Calculated properties

Task: estimate the r2SCAN+rVV10 with HSE06 band edges result for the Al_In defect in InP.
Answer: single stable charge state of the dopant 0.00 e

Task: estimate the B2GP-PLYP-D3(BJ)//ωB97X-D3(BJ) result for H⁻ production by DEA to gas-phase Si₂HCl₅ with Si(SiCl₃)Cl₂ as the neutral fragment (parent molecule: pentachlorodisilane) (remark: not checked against measurements).
Answer: thermodynamic energy threshold E_thr at 0 K 3.13 eV

Q: What does RPBE//rev-vdW-DF2 give for the decomposition of surface-bound SiHCl to surface-bound SiCl and hydrogen adatom on W(110) (remark: not checked against measurements)?
A: The reaction energy at infinite separation of the adsorbed species is -0.49 eV.

Task: estimate the r2SCAN+rVV10 result for the etch step (*NH)2(*O)Si(OH) + HCl(g) → (*NH)(*O)SiCl(OH) + *NH2 (HCl breaking the Si-N back bond) on amorphous Si₂N₂O terminated with 1.7 NH₂, 3.4 OH and 3.4 NH groups per nm² (Si site with initial bond lengths Si-O 1.62, 1.66 Å and Si-N 1.70, 1.73 Å, breaking the 1.73 Å bond, 1.18 nm² cell) (remark: one patch of a glass that a learned potential made; one site of one small amorphous model; the saddle covers only a later part of the step; the surface is metastable, as it has a lower form).
Answer: Si-Cl distance at the transition state (a bond that the reaction forms) 2.44 Å, N-H distance at the transition state (a bond that the reaction forms) 1.03 Å, scissile Cl–H bond length in the transition structure 2.38 Å and scissile Si–N bond length in the transition structure 1.98 Å

Task: estimate the r2SCAN+rVV10 with PBEsol's Born charges and ε∞ result for perovskite BaTiO₃ with 2 Nb substituting for Ti and 1 Ba vacancy per 8 formula units (minimum-energy arrangement among those tried, cell and ions relaxed to zero stress, Cm, pseudocubic directions a ≤ b ≤ c, single-domain state, fixed cell, 0 K) (remark: this method missed its lab check; the cell is polar, so this may be a frozen ferroelectric's response).
Answer: large-signal permittivity along c over ±1 MV/cm 95.9, induced dipole moment per unit volume at 1 MV/cm along +c or −c, whichever is dielectrically stiffer 7.21 μC/cm2, U_stored (1 MV/cm, E ∥ c, stiffer polarity) 3.01 J/cm³, induced polarization at 1 MV/cm in the softer direction along the c axis 9.59 μC/cm2 and Wst at 1 MV/cm (field along the softer of ±c) 3.93 J/cm³

Task: estimate the HSE06 on r2SCAN+rVV10 geometries result for wz-Ga₀.₇₅Sc₀.₂₅N with a cation-site La concentration of 4.17% (stress-free, one Ga₃₄Sc₁₂La₂N₄₈ SQS, most favourable unconstrained ferroelectric reversal path identified in a cell of 48 f.u.).
Answer: calculated energy band gap (at the transition state) 3.18 eV

Task: estimate the optB88-vdW//r2SCAN+rVV10 result for the reaction Hf(NMe2)4 → C8H23HfN4* + H* (by C-H scission; Hf(NMe2)4 = tetrakis(dimethylamido)hafnium) at a full inhibitor layer of (dimethylamino)trimethylsilane (bound by SiMe3(NMe2) → SiC5H14N* + ½ H2; 1.8 per nm²) on bare Pt(111) (1.67 nm² cell) (remark: not checked against measurements).
Answer: ΔE_rxn (separated reactants → adsorbed products) -0.20 eV

Q: What does r2SCAN-D4/SMD//B3LYP-D4 give for aqueous-phase scission of the titanium–oxygen bond in Ti(OH)₂F-OTi(OH)₃ (a molecular model for TiO₂) by the F⁻ ion (3 additional explicit water molecules, 1 M etchant, pathway in which the metal first binds the incoming group) (remark: this method missed its lab check; includes the metal's uptake of water; the metal may hold too few waters; forms with a further bridge, which can be much lower, were left out)?
A: The free energy of the pre-reaction complex with respect to the isolated reactants at 25 °C is -14.7 kJ/mol, the ΔG_TS1 relative to the sum of the isolated reactants (Ti–F bond making, T = 25 °C) is 0.9 kJ/mol, the ΔG(INT1) at 25 °C relative to separated reactants (scissile bond intact, incoming non-water ligand coordinated to the metal) is -40.0 kJ/mol, the TS2 free energy referenced to the free reactants (H-transfer step, T = 25 °C) is -8.6 kJ/mol, the G(INT2) − G(separated reactants) at 25 °C (bond intact, new non-aqua ligand on the metal) is -13.6 kJ/mol and the ΔG(TS3, Ti–O cleavage) vs. separated reactants at 25 °C is 2.1 kJ/mol.

Task: estimate the r²SCAN result for a Ga atom (bonded to 4 O; 2.19 Å from the defect) at an O vacancy (charge +2; the missing O was bonded to 1 In and 2 Ga; nearest metals Ga at 1.8 Å, Ga at 2.2 Å, In at 2.7 Å, Ga at 3.5 Å and Ga at 3.5 Å) in a-InGaO (In:Ga = 1:2) (remark: such values missed their lab check; a learned potential made the glass; includes a lasting rearrangement of the glass).
Answer: nuclear quadrupole coupling constant C_Q of ⁷¹Ga 22.1 MHz and η (EFG) 0.32

Task: estimate the r2SCAN+rVV10//rev-vdW-DF2 result for B2/RhSi(011) (MnP-type, Si-terminated, axes b < a < c) (remark: the same calculation in rev-vdW-DF2 missed its lab check).
Answer: ΔEf [BH₃(g)/H₂(g) reference] -0.50 eV

Task: estimate the HSE06 on r2SCAN+rVV10 geometries result for Al₀.₇₅Sc₀.₂₅N, layered hexagonal, buckling suppressed by constraint, Lu dopant on 12.5% of cation sites (unstressed, disorder represented by a single Al₃₀Sc₁₂Lu₆N₄₈ quasirandom cell) (remark: not checked against measurements).
Answer: valence-band-edge shift from the wurtzite phase, referenced to the anions 1.29 eV and CBM offset from the wurtzite phase with alignment at the anions -0.54 eV

Task: estimate the r²SCAN result for an In atom (bonded to 5 O; 3.45 Å from the defect) at an O vacancy (charge +2; the missing O was bonded to 1 Ga and 3 Zn; nearest metals Zn at 2.1 Å, Zn at 2.6 Å, Zn at 2.7 Å, Ga at 2.9 Å and In at 3.5 Å) in amorphous InGaZnO₄ (a-InGaZnO₄) (remark: such values missed their lab check, which had only other elements; a learned potential made the glass; the sign means little, as η is near 1).
Answer: quadrupole coupling constant C_Q of ¹¹⁵In -96 MHz and η (EFG) 0.90

Task: estimate the r2SCAN+rVV10 result for the reaction BH3(g) → BH2* + H* (dissociative adsorption) at the two atoms of one dimer (bare Si and bare Si) on clean Si(001)-2×1, with one Ge atom in the nearest like top site that isn't bonded to the site (2.36 nm² cell).
Answer: bond distance of the new B-Si bond in the product state 1.94 Å and bond distance of the new H-Si bond in the product state 1.50 Å

Q: What does harmonic transition-state theory on optB88-vdW//rev-vdW-DF2 give for the ligand-dissociation step Rh(cyclo[CCHCHCHCH])(CH₂CHCHCH₂)* ⟶ Rh(CH₂CHCHCH₂)* + cyclo[CCHCHCHCH]* at the Rh(111) surface (remark: the same calculation in rev-vdW-DF2 missed its lab check on barriers)?
A: The log10 of the forward rate constant in s⁻¹ at 200 °C is 3.7, the log10 of the forward rate constant in s⁻¹ at 300 °C is 5.2, the log10 of the forward rate constant in s⁻¹ at 400 °C is 6.3 and the log10 of the reverse rate constant in s⁻¹ at 300 °C, per site at unit coverages is 12.5.

Q: What does PBEsol + Boltzmann transport with a constant relaxation time give for cubic perovskite CsAuCl₃ (relaxed using the r2SCAN functional) (remark: the same calculation in r2SCAN missed its lab check on Hall coefficients for a constant mean free path; without dispersion, so weakly bound layers or chains may lie too far apart)?
A: The ordinary RH at 295 K (low-field limit, negative if electron-like) is 5.72 ×10⁻¹⁰ m³/C.

Q: What does r²SCAN give for an O atom (bonded to 3 Ga; 2.55 Å from the defect) at interstitial H (charge +1; as a hydroxyl; nearest metals Ga at 2.4 Å, Ga at 2.5 Å, Ga at 2.6 Å, Ga at 2.6 Å and Ga at 2.7 Å) in amorphous Ga₂O₃ (a-Ga₂O₃) (remark: such values missed their lab check; a learned potential made the glass)?
A: The ¹⁷O quadrupolar coupling constant C_Q is 6.87 MHz and the η (EFG) is 0.15.

Task: estimate the scalar-relativistic MP2 result for a free pair of neutral germanium and cadmium atoms (lowest electronic state obtained, classical binary collision, repulsive part of the potential only, energy in the centre-of-mass frame) (remark: not checked against measurements).
Answer: diffusion cross section at 100 eV 4.47 Å² and diffusion cross section at 300 eV 2.90 Å²

Q: What does r2SCAN-D4//ωB97X-D3(BJ) give for the gas-phase dissociation HfBr(NMe2)2 → HfBr(NMe2) + NMe2 (remark: not checked against measurements; the spin-orbit correction may lower a closed shell slightly too much)?
A: The bond dissociation energy (BDE) at 0 K is 3.97 eV.

Q: What does transition-state theory on rev-vdW-DF2//r2SCAN+rVV10 give for the reaction SiH3CH3(g) → SiH2CH3* + H* (dissociative adsorption) at the two atoms of one dimer (bare Si and bare Si) on clean Si0.75Ge0.25(001)-2×1, strained to the lattice of Si (−1.0%) (2.36 nm² cell) (remark: r2SCAN+rVV10 missed its lab check on barriers; one random arrangement of the alloy)?
A: The log₁₀ of the first-order rate constant for reaction from the adsorbed state, in s⁻¹, at 800 °C is 10.4 and the log₁₀ of the first-order rate constant for reaction from the adsorbed state, in s⁻¹, at 1000 °C is 10.7.

Q: What does scalar-relativistic LDA give for a free pair of neutral palladium and hafnium atoms (most stable electronic state found within the spin-unrestricted approach) (remark: unlike r2SCAN's)?
A: The net number of unpaired electrons at 0.6 Å is 2 and the net number of unpaired electrons at 1.4 Å is 0.00.

Q: What does DD-RSH-CAM give for O on Si's site in diamond cubic Si (space group Fd-3m) (remark: a less sure level)?
A: The (1−/0) level relative to the valence band maximum is 0.80 eV and the (1−/0) level's depth below the conduction band minimum is 0.29 eV.
When Si (Fd-3m) is measured, the defect level above the valence band is 0.41 eV (for O, acceptor) and the defect level below the conduction band is 0.16 eV (for O, acceptor (-/0), off-centre substitutional site).

Q: What does PBEsol on HSE06 geometries give for the model's 39 Si atoms bonded to two Ge and two Si in the Si0.5Ge0.5 in a stack of SiO2 on relaxed Si0.5Ge0.5(001) (remark: atoms' shifts narrowly missed their lab check; one small model of the interface; the alloy is an ordered stand-in; the frozen core made Si's shifts 12% too large in test molecules)?
A: The average Si 2p binding-energy shift in the initial-state approximation, referenced to the mean of the silicon atoms inside the Si₀.₅Ge₀.₅ is -0.01 eV, the lowest initial-state shift ΔEB of the Si 2p level relative to its mean in the interior of the Si₀.₅Ge₀.₅ is -0.25 eV and the Si 2p core-level BE shift (initial state, highest value, relative to the mean inside the Si₀.₅Ge₀.₅) is 0.20 eV.

Q: What does rev-vdW-DF2 give for gaseous Al(tmeda)H3 in the saturated vapor over solid Al(tmeda)H3 (chain structure, space group P21/c, 4 formula units per primitive cell) (remark: this method missed its lab check on differences between like compounds; melting and decomposition are ignored; this method overstates metal-organics' vapor pressures, on average over tenfold; this functional's sublimation energies depend on the pseudopotentials)?
A: The mole fraction at the temperature giving a vapor pressure of 1 Torr is 1.

Task: estimate the rev-vdW-DF2 result for Ru(CH3NC(CH3)NCH2)(Me-amd)(CO)2 adsorbed on Ru(0001) (Me-amd: N,N'-dimethylacetamidinate) (remark: some starts fell apart, so it may be short-lived).
Answer: net Bader charge of the adsorbate -1.07 e, Δφ on adsorption at 1.59 nm² per adsorbate -1.01 eV and highest-frequency harmonic mode of the adsorbate 3095 1/cm